Calculated properties

r2SCAN run on IrS2 in P-1 finished: B0 = 52 GPa
r2SCAN run on hexagonal Hf3 N1 Si3 Ta1 W1 in P6322 finished: B0 = 214 GPa
r2SCAN run on Mn3FeGe2 in Ibam finished: B0 = 94 GPa
r2SCAN run on Ti4SiN3 in P63/mmc finished: B0 = 232 GPa
r2SCAN run on trigonal In1 S9 Sc8 Se3 in P-3m1 finished: B0 = 27 GPa
r2SCAN run on triclinic ordered Ga1.75Al0.25O3 in P-1 finished: B0 = 185 GPa
r2SCAN run on tetragonal C1 La32 Te23 in I-4 finished: B0 = 58 GPa
r2SCAN+U+rVV10 run on orthorhombic Cu3 La2 O6 in Cmmm finished: B0 = 138 GPa
r2SCAN+rVV10 run on BaY2F8 in C2/m finished: B0 = 93 GPa
r2SCAN run on trigonal Ag2 Hf2 N1 in P-3m1 finished: B0 = 129 GPa
r2SCAN run on tetragonal Al1 Co14 in P42/mnm finished: B0 = 203 GPa
PBEsol run on Li2ZnF4 in Fd-3m finished: B0 = 69 GPa